First-principles data

Within r²SCAN shifted to the HSE06 gap, Pb₆(Te₂O₆)(TeO₃)₂Br₄ (space group C2/m, #12) is found to have a static refractive index n(0) of 2.22, an electronic contribution to the dielectric constant of 4.91, a refractive index at 589 nm of 2.31, a zero-frequency electronic birefringence Δn(0) of 0.119, a birefringence at 589 nm of 0.130 and a V-number of 19.

Within r²SCAN+rVV10, Sr₂SnS₃ (space group C2/c, #15) is found to have a m_h* (∥ b) of 0.23 m0, a hole effective mass at 4° from [10−1] of 3.3 m0 and a valence-band hole effective mass at an angle of 22° to the reciprocal axis c* of 15 m0.

Within r²SCAN+U, 2H-CuFeO2 (space group P63/mmc) is found to have an effective mass of electrons in the (001) plane of 2.2 m0.

Within r2SCAN, TlMn₂S₄ (space group P2/m, #10) is found to have an absolute value of the spin moment μ_S at the Mn site (SOC included) of 3.44 Bohr magnetons and a total spin mag. moment incl. SO coupling of 6.99 μB per formula unit.

CuMg2WO6 (space group P1) was studied in r2SCAN, where its cohesive energy including spin-orbit coupling equals 5.44 eV/atom.

alluaudite-type Na₂Fe₃(PO₄)₃ was studied in r²SCAN+U, where its bulk modulus B equals 117 GPa.

Within r2SCAN, NaCuHg₂F₈ (space group Cmmm, #65) is found to have a m_h* (∥ a) of 5.2 m0, a hole mass parallel to the c-axis of 5.5 m0 and a m_h* (∥ b) of 10 m0.

La₆C₂NF₃ (space group C2/m, #12) was studied in r2SCAN, where its calculated VBM–CBM gap equals 0.0 eV.